First-principles data

bare Si(100), with buckled dimers (p(2×2)) versus amorphous Si2N2O with 1.7 NH2, 3.4 OH and 3.4 NH per nm², initial uptake of (tert-butyl)phosphine with no inhibitor, precursor at 10 Pa / transition-state theory on HSE06-D3(BJ)//r2SCAN+rVV10 (no better than guessing on published processes) (remark: r2SCAN+rVV10 missed its lab check on sticking probabilities; first steps on ideal surfaces, not a film's selectivity; one patch of a glass that a learned potential made; the slab has a lower form; this approach missed its lab check on selectivity; uptake on bare Si may be too low) / log10 of the ratio of the uptake rate on bare Si to that on Si2N2O at 400 °C: 14.0